Task: estimate the DFT-r2SCAN result for titanium-site iridium in tetragonal strontium titanate (1 in 8).
Answer: M_tot per cell 1 μ_B and maximum spin magnetic moment on a single atom 0.507 μ_B

Task: estimate the DFT-r2SCAN result for copper-site gold in CuMg5O6 (space group C2/m, No. 12) (1 in 4) (remark: doubtful: a missing or small moment may come from starting with too little spin, or none).
Answer: M_tot per cell 2 μ_B

Q: What does AM05 give for Ru substituting for Bi in SrBi2O6 (space group P-31m) (1 in 6)?
A: The M_tot per cell is 3.001 μ_B and the maximum spin magnetic moment on a single atom is 1.616 μ_B.

Q: What does DFT-r2SCAN give for a neutral vacancy on the oxygen sublattice (6-fold site) in TiMgLi2O4 (space group I-4m2, No. 119) (40-atom cell)?
A: The M_tot per cell is 2 μ_B and the maximum spin magnetic moment on a single atom is 0.216 μ_B.

Q: What does DFT-PBEsol give for vanadium-site titanium in scheelite-type lutetium orthovanadate (space group I4_1/a, No. 88) (1 in 4)?
A: The M_tot per cell is 1 μ_B and the maximum spin magnetic moment on a single atom is 0.125 μ_B.

Q: What does rev-vdW-DF2+U give for a neutral Sc vacancy in ScCr2AlO6 (space group R3) (40-atom cell)?
A: The M_tot per cell is 21 μ_B and the maximum spin magnetic moment on a single atom is 2.979 μ_B.

Task: estimate the DFT (LDA) result for the neutral bismuth self-interstitial in BiLaNa2Te4 (space group P2/m, No. 10) (32-atom cell) (remark: doubtful: the moment doesn't fit the electron count, so bands are partly filled on this k-mesh).
Answer: M_tot per cell 0.524 μ_B and maximum spin magnetic moment on a single atom 0.088 μ_B

Q: What does r²SCAN+rVV10 give for platinum-site niobium in PtCuSr3O6 (space group C2/c, No. 15) (1 in 4) (remark: not the ground state)?
A: The M_tot per cell is 3 μ_B and the maximum spin magnetic moment on a single atom is 0.598 μ_B.

Task: estimate the DFT-r2SCAN result for cadmium-site antimony in cadmium chromium sulfide (space group I4_1/amd, No. 141) (1 in 4).
Answer: M_tot per cell 25 μ_B and maximum spin magnetic moment on a single atom 3.189 μ_B

Task: estimate the DFT-PBEsol result for iron-site cobalt (site 2 of 3) in Fe3NbLi4O12 (space group P2, No. 3) (1 in 6) (remark: not the ground state).
Answer: M_tot per cell 17 μ_B and maximum spin magnetic moment on a single atom 2.129 μ_B

Task: estimate the DFT-PBEsol result for sulfur-site arsenic (5-fold site) in lanthanum yttrium sulfide (space group P2_1/m, No. 11) (1 in 24).
Answer: M_tot per cell 1 μ_B and maximum spin magnetic moment on a single atom 0.394 μ_B

Task: estimate the DFT-r2SCAN result for copper-site lead in 3R-copper aluminum oxide (6.25% Pb).
Answer: M_tot per cell 1 μ_B and maximum spin magnetic moment on a single atom 0.074 μ_B

Task: estimate the DFT-PBEsol result for sulfur-site phosphorus (site 1 of 3) in SnCuY3S7 (space group P6_3, No. 173) (1 in 14) (remark: doubtful).
Answer: M_tot per cell 0.332 μ_B and maximum spin magnetic moment on a single atom 0.087 μ_B

Q: What does DFT-r2SCAN give for P substituting for S (4-fold site) in MgV4S8 (space group F-43m) (1 in 32)?
A: The M_tot per cell is 23 μ_B and the maximum spin magnetic moment on a single atom is 1.514 μ_B.

Task: estimate the DFT-PBEsol result for a neutral vacancy on the fluorine sublattice in sodium hexafluorotitanate (space group P-31m, No. 162) (27-atom cell).
Answer: M_tot per cell 1 μ_B and maximum spin magnetic moment on a single atom 0.393 μ_B

Q: What does DFT (LDA) give for oxygen-site nitrogen in IrRb2CsO4 (space group I-4m2, No. 119) (1 in 16) (remark: doubtful: the moment doesn't fit the electron count, so bands are partly filled on this k-mesh)?
A: The M_tot per cell is 6.015 μ_B and the maximum spin magnetic moment on a single atom is 0.923 μ_B.

Q: What does mBJ give for N substituting for O (next to 2 Hf and 1 Sn) in HfSnO4 (space group Pmn21) (6.25% N)?
A: The M_tot per cell is 1 μ_B and the maximum spin magnetic moment on a single atom is 0.595 μ_B.

Q: What does DFT-PBEsol give for a neutral P vacancy in BaMgPF (space group P4/nmm) (64-atom cell) (remark: doubtful)?
A: The M_tot per cell is 0.500 μ_B and the maximum spin magnetic moment on a single atom is 0.013 μ_B.

Q: What does DFT (LDA) give for the neutral phosphorus self-interstitial in Al2In4NP5 (space group Pm, No. 6) (24-atom cell) (remark: doubtful)?
A: The M_tot per cell is 0.324 μ_B and the maximum spin magnetic moment on a single atom is 0.144 μ_B.

Task: estimate the mTASK result for a neutral vacancy on the phosphorus sublattice in filled skutterudite Fe4ThP12 (34-atom cell).
Answer: M_tot per cell 1 μ_B and maximum spin magnetic moment on a single atom 0.414 μ_B

Q: What does vdW-DF-cx give for a neutral vacancy on the lanthanum sublattice (site 2 of 2) in TaLa2NaO6 (space group R3, No. 146) (30-atom cell)?
A: The M_tot per cell is 0.964 μ_B and the maximum spin magnetic moment on a single atom is 0.302 μ_B.

Q: What does PBEsol+SOC give for carbon-site arsenic in PtK2C6N6 (space group P-31m, No. 162) (1 in 18)?
A: The M_tot per cell is 0.998 μ_B, the maximum spin magnetic moment on a single atom is 0.417 μ_B and the largest orbital moment magnitude on any atom is 0.036 μ_B.

Q: What does DFT-PBEsol give for boron-site mercury in LiK2BO3 (space group C2, No. 5) (1 in 4)?
A: The M_tot per cell is 1 μ_B and the maximum spin magnetic moment on a single atom is 0.453 μ_B.

Task: estimate the DFT-r2SCAN result for oxygen-site sulfur in gadolinium vanadate (space group I4_1/a, No. 88) (1 in 16).
Answer: M_tot per cell 28 μ_B and maximum spin magnetic moment on a single atom 6.753 μ_B